Simulation summary

Formula & Space group & Functional & Static k value \\
\hline
CsLaZnTe3 & Cmcm & r²SCAN+rVV10 & 11 \\